Calculated properties

1. bare Ru(0001) surface relative to amorphous HfO2 with 6.7 OH nm⁻², initial uptake of tricarbonyl(trimethylenemethane)ruthenium after the inhibitor bis(dimethylamino)dimethylsilane (100 Pa; a layer with a one-molecule gap in each cell wherever it stays), precursor partial pressure 10 Pa: transition-state theory on rev-vdW-DF2//r2SCAN+rVV10 (no better than guessing on published processes) (remark: this method missed its lab check on sticking probabilities; first steps on ideal surfaces, not a film's selectivity; one patch of a glass that a learned potential made; the limits are for a further step that takes 1 s or no time; this approach missed its lab check on selectivity; uptake on HfO2 is rough; uptake on Ru(0001) may be too high) lower limit of log_10[R_uptake(Ru(0001))/R_uptake(HfO2)] at 150 °C 15.7, lower limit of log_10[R_uptake(Ru(0001))/R_uptake(HfO2)] at 250 °C 13.7, upper bound for the uptake rate on Ru(0001) relative to that on HfO2, as log10, at 150 °C 17.0, upper bound for the uptake rate on Ru(0001) relative to that on HfO2, as log10, at 250 °C 15.0